First-principles data

With HSE, we obtain for rhombohedral Na2Li2SrP2 (11-20) in R-3m (8.8 Å film) a mean nearest-neighbour distance of 2.654 angstrom, a height difference between the highest and lowest nuclei in the film of 7.168 angstrom and a minimum nearest-neighbour distance of 2.360 angstrom.
Calculations on the (101) surface of Nb4VGa3 in I4/mcm (6.7 Å film) with r²SCAN yield a mean nearest-neighbour distance of 2.594 angstrom, a height difference between the highest and lowest nuclei in the film of 5.601 angstrom and a minimum nearest-neighbour distance of 2.291 angstrom.
With GGA-PBEsol, we obtain for a (110)-oriented film of Nb2IrPd (about 8 Å thick, with Ti for the outermost Nb) a mean nearest-neighbour distance of 2.634 angstrom, a z_max − z_min of the atomic positions of 6.023 angstrom and a distance from a substituted site to the nearest host atom in the film of 2.528 angstrom.
Calculations on a (10-10)-oriented film of Mg6La2Ge3 (about 7 Å thick (on the ordered crystal's own axes), with Sn for the outermost Ge) with GGA-PBEsol yield a mean nearest-neighbour distance of 2.855 angstrom, a z_max − z_min of the atomic positions of 5.941 angstrom and a distance from a substituted site to the nearest host atom in the film of 2.767 angstrom.
Calculations on C1b MnRhSb (110) (4.2 Å film) with r²SCAN yield a mean nearest-neighbour distance of 2.501 angstrom, a height difference between the highest and lowest nuclei in the film of 2.314 angstrom and a minimum nearest-neighbour distance of 2.457 angstrom.
Calculations on the (10-10) surface of Ti3Co2Al3 in P-62m (17.4 Å film) with r²SCAN yield a mean nearest-neighbour distance of 2.501 angstrom, a height difference between the highest and lowest nuclei in the film of 16.21 angstrom and a minimum nearest-neighbour distance of 2.316 angstrom.
With GGA-PBEsol, we obtain for the (110) surface of Ti3MnPd4 in P4/mmm (10.9 Å film) a mean nearest-neighbour distance of 2.548 angstrom, a height difference between the highest and lowest nuclei in the film of 8.952 angstrom and a minimum nearest-neighbour distance of 2.464 angstrom.
Calculations on a sheet of Sn2SSe in Pmc21 (3 layers) with r²SCAN+rVV10 yield a mean nearest-neighbour distance of 2.657 angstrom, a z_max − z_min of the atomic positions of 14.31 angstrom and an average interlayer spacing of 5.689 angstrom.
Calculations on tetragonal Hf2NiAg3 (110) in P4mm (4.8 Å film) with GGA-PBEsol yield a mean nearest-neighbour distance of 2.665 angstrom, a height difference between the highest and lowest nuclei in the film of 2.628 angstrom and a minimum nearest-neighbour distance of 2.429 angstrom.
With r²SCAN, we obtain for hexagonal LaIrZn (11-20) in P-6m2 (4.3 Å film) a mean nearest-neighbour distance of 2.620 angstrom, a height difference between the highest and lowest nuclei in the film of 3.263 angstrom and a minimum nearest-neighbour distance of 2.486 angstrom.
With r²SCAN, we obtain for rhombohedral Au2AgZn4 (10-11) in R-3m (3.7 Å film) a mean nearest-neighbour distance of 2.531 angstrom, a height difference between the highest and lowest nuclei in the film of 2.972 angstrom and a minimum nearest-neighbour distance of 2.483 angstrom.
Calculations on a sheet of tetragonal BiOBr in P4/nmm (1 layer) with HSE06+D3 yield a mean nearest-neighbour distance of 2.602 angstrom, a z_max − z_min of the atomic positions of 5.709 angstrom and a lattice constant a of 3.887 angstrom.
With r²SCAN, we obtain for monoclinic PdAu2Sn2Sb2 (010) in C2/m (10.6 Å film) a mean nearest-neighbour distance of 2.701 angstrom, a height difference between the highest and lowest nuclei in the film of 8.803 angstrom and a minimum nearest-neighbour distance of 2.650 angstrom.
Calculations on monoclinic CuGaOS (110) in P21/c (8.9 Å film) with HSE yield a mean nearest-neighbour distance of 2.017 angstrom, a height difference between the highest and lowest nuclei in the film of 8.113 angstrom and a minimum nearest-neighbour distance of 1.756 angstrom.
With HSE, we obtain for orthorhombic Ca2CdSb2 (100) in Cmc21 (9.2 Å film) a mean nearest-neighbour distance of 2.930 angstrom, a height difference between the highest and lowest nuclei in the film of 7.545 angstrom and a minimum nearest-neighbour distance of 2.780 angstrom.
With r²SCAN, we obtain for the (100) surface of Ta8W in I4/mmm (19.6 Å film) a mean nearest-neighbour distance of 2.779 angstrom, a height difference between the highest and lowest nuclei in the film of 17.78 angstrom and a minimum nearest-neighbour distance of 2.676 angstrom.